With r²SCAN, we obtain for Ni8Zn2In (C2/m) a mean Bader basin volume (Ni) of 11.5 Å³, a mean Bader basin volume (Zn) of 10.9 Å³ and a mean Bader basin volume (In) of 14.0 Å³. With r²SCAN, we obtain for Zn2(TeO3)F2 (Pnma) a mean Bader charge (Zn) of 1.46 e, a mean Bader charge (Te) of 2.40 e, a mean Bader charge (O) of -1.24 e and a mean Bader charge (F) of -0.80 e. Calculations on HfAu3 (I4/mmm) with r²SCAN yield a states at Fermi level with spin-orbit coupling of 0.45 per eV per atom. Calculations on Cs2Ni(SO4)2·6H2O (P21/c) with r2SCAN+U yield a formation energy of -1.4 eV per atom. With r2SCAN+rVV10, we obtain for AgBr3 (R-3m) a theoretical band gap of 0.3 eV. Calculations on Zr5FeSb3 (P63/mcm) with r²SCAN yield a mean Bader charge (Zr) of 1.13 e, a mean Bader charge (Fe) of -1.02 e and a mean Bader charge (Sb) of -1.55 e. Calculations on Zr4PdCu3 (Cm) with r²SCAN yield a states at the Fermi level of 0.71 per eV per atom. Calculations on Ca3AuZn2 (P4/mmm) with r²SCAN yield a resistivity times mean free path along worst axis of 12.2 ×10⁻¹⁶ Ω m².